Computed values

rev-vdW-DF2 run on W in place of one Ti atom 4.5 Å below the Si-terminated C49-TiSi2(021) surface, axes a < c < b (remark: this method missed its lab check on pure metals; the real surface would probably be partly covered by its own adatoms) finished: substitutional formation energy E_form (W supplied by solid tungsten, Ti removed to solid titanium) = 1.55 eV
r2SCAN+rVV10 on rescaled rev-vdW-DF2 geometries run on substitutional H on one Si site 5.3 Å below the Si-terminated ZrSi2(021) surface, axes c < a < b, H sits at the side of the vacancy, whose formation is included (remark: the same calculation in rev-vdW-DF2 missed its lab check on pure metals) finished: substitutional energy of H in place of Si (H from ½ H2 gas, Si to bulk Si) = 2.15 eV
BEEF-vdW on rescaled rev-vdW-DF2 geometries run on substitutional In at the Ti site 3.8 Å below the Si/Ti-terminated Ti5Si3(0001) surface (remark: the same calculation in rev-vdW-DF2 missed its lab check on pure metals) finished: E_form(In_Ti) with respect to InH3(g) − 3/2 H2(g) and solid Ti = 0.71 eV